crystal & space group & case & functional & remark & quadrupolar coupling constant χ of oxygen-17 [MHz] \\
\hline
HfZrO4 & Pc & La on Zr's site next to W on Hf's site, polar orthorhombic phase, Hf and Zr in alternate (001) planes, charge -2, spin 3/2, about C1 symmetry, nucleus: O with 2 Zr at 2.01 to 2.14 Å and 1 W at 2.06 Å, 2.06 Å from the atom with the most spin & PBEsol on HSE06 geometries & the sign means little, as η is near 1 & -2.09 \\